Formula, Symmetry, System, Functional, Remark, Heat of solution from its element [eV]
Zr5Pb3S, P63/mcm, dilute Sr solute, r²SCAN, it replaces Zr; with a chemical potential of -0.8 eV for the replaced atom, -0.44